## Sr-Ca-Au compound Sr4Ca3Au2 (C2/m), (010) surface plane, 6.2-Å-thick slab
PET-MAD-S 1.6 (machine-learned potential) results
surface energy: 0.54 J/m2

## Ta-Rh-Ni-Cu compound TaRhNiCu (I-4m2), (100) surface plane, 5.7-Å-thick slab
HSE12s results
remark: doubtful: it includes the strain energy of another functional's geometry
surface energy: 2.63 J/m2

## La2GeS5 (Pbam), (100) surface plane, 3.9-Å-thick slab
r²SCAN+rVV10 results
surface energy: 0.76 J/m2

## titanium tantalum germanide (Ti2TaGe2) (P4/mbm), (100) surface plane, 13.5-Å-thick slab
HSE03+SOC results
remark: doubtful: it includes the strain energy of another functional's geometry
surface energy: 2.55 J/m2

## Pt-Ag compound Pt7Ag6 (R-3m), (10-11) surface plane, 9.0-Å-thick slab
EAM (force field) results
surface energy: 1.65 J/m2

## LiPoO2Br (P21/m), (010) surface plane, 6.1-Å-thick slab
r²SCAN+rVV10 results
surface energy: 0.58 J/m2

## Sc5Sb4S (I4/mmm), (100) surface plane, 8.1-Å-thick slab
r²SCAN+D3(BJ)-ATM+SOC results
remark: doubtful: it includes the strain energy of another functional's geometry
surface energy: 1.18 J/m2

## CsAcTe2 (R-3m), (11-20) surface, 9.7 Å film
PBEsol results
surface energy: 0.45 J/m2

## barium zinc antimonide (BaZn2Sb2) (Pnma), (010) surface plane, 9.0-Å-thick slab
r²SCAN results
surface energy: 0.51 J/m2

## KNaCdSnS4 (I-4), (100) surface, 7.0 Å film
PET-OMat-S+D3(BJ) (machine-learned potential) results
surface energy: 0.41 J/m2

## strontium platinum germanide (SrPtGe3) (I4mm), (100) surface plane, 9.0-Å-thick slab
r²SCAN results
surface energy: 0.78 J/m2

## tristrontium aluminate (Sr3Al2O6) (I4/mmm), (101) surface plane, 7.4-Å-thick slab
MACE-MPA-0 (machine-learned potential) results
surface energy: 0.84 J/m2

## GdCoSi3 (I4mm), (100) surface, 4.0 Å film
HSE06 results
remark: doubtful: it includes the strain energy of another functional's geometry
surface energy: 1.33 J/m2

## W-Fe-Ni compound WFe2Ni (I-4m2), (100) surface plane, 7.2-Å-thick slab
HSEsol results
remark: doubtful: it includes the strain energy of another functional's geometry
surface energy: 2.72 J/m2

## LaPd4Sn2 (P42/mnm), (001) surface, 4.2 Å film
r²SCAN results
surface energy: 1.12 J/m2

## GaAlS3 (Pnma), (010) surface, 7.1 Å film
PBEsol results
surface energy: 0.55 J/m2

## Hg3STe2 (Cmc21), (100) surface, 20.0 Å film
HSE06 results
remark: doubtful: it includes the strain energy of another functional's geometry
surface energy: 0.07 J/m2

## Au2SnSb (R3m), (11-20) surface, 6.2 Å film
MACE-MPA-0 (machine-learned potential) results
surface energy: 0.39 J/m2

## RuRh3 (P63/mmc), (0001) surface, 8.6 Å film
rev-vdW-DF2 results
remark: doubtful: it includes the strain energy of another functional's geometry
surface energy: 2.53 J/m2

## gold cobalt sulfide (AuCoS2) (P63/mmc), (11-20) surface plane, 8.3-Å-thick slab
PBEsol results
surface energy: 0.86 J/m2

## indium tin iodide (InSnI3) (C2/m), (110) surface plane, 4.3-Å-thick slab
r²SCAN results
surface energy: 0.09 J/m2

## Pt-Pb compound PtPb2 (I4/mcm), (100) surface plane, 10.5-Å-thick slab
rev-vdW-DF2 results
remark: doubtful: it includes the strain energy of another functional's geometry
surface energy: 0.60 J/m2

## iron aluminum silicide (Fe5Al4Si) (P4/mmm), (110) surface plane, 4.0-Å-thick slab
PBEsol results
surface energy: 2.16 J/m2

## titanium tantalum oxide (TiTaO4) (P2/c), (001) surface plane, 5.0-Å-thick slab
PBEsol results
remark: doubtful
surface energy: 1.16 J/m2

## niobium cobalt germanide (NbCoGe) (F-43m), (110) surface plane, 18.0-Å-thick slab
HSE06 results
remark: doubtful: it includes the strain energy of another functional's geometry
surface energy: 2.76 J/m2

## Ba-Pt-In compound BaPt4In6 (I-42m), (001) surface plane, 10.0-Å-thick slab
PET-MAD-S 1.6 (machine-learned potential) results
surface energy: 1.07 J/m2

## Sc-Rh-Cu-Al compound ScRhCuAl (F-43m), (110) surface plane, 10.9-Å-thick slab
SevenNet-0 (machine-learned potential) results
surface energy: 1.16 J/m2

## tin sesquiselenide (Sn2Se3) (R-3c), (10-11) surface plane, 8.7-Å-thick slab
vdW-DF2 results
surface energy: 0.27 J/m2

## Sc4ZrAg (P4/mmm), (110) surface, 9.0 Å film
PET-OMat-S (machine-learned potential) results
surface energy: 0.99 J/m2

## neptunium palladium germanide (NpPd2Ge2) (I4/mmm), (100) surface plane, 4.1-Å-thick slab
HSE06 results
remark: doubtful: it includes the strain energy of another functional's geometry
surface energy: 1.22 J/m2

## silver zinc telluride (AgZnTe2) (I-42d), (110) surface plane, 8.8-Å-thick slab
PBEsol+D3 results
remark: doubtful: it includes the strain energy of another functional's geometry
surface energy: 0.53 J/m2

## potassium nitrite (KNO2) (P21/c), (001) surface plane, 10.1-Å-thick slab
r²SCAN results
surface energy: 0.14 J/m2